First-principles data

The reaction Si-H + HCl → Si-Cl + H2 of one molecule with one Si-H bond in amorphous SiCN:H dielectric whose H atomic fraction is 21% (represented by Si46N32C26H28) (at one 1.49 Å bond picked as typical, with the attacked Si bonded to 1 H, 1 N and 2 C, and the leaving H to 1 Si, in the product) was studied in r2SCAN+rVV10 (remark: the glass is a bond-switching model; other bonds change too), where its distance from the attacked Si to the molecule's Cl equals 2.11 Å.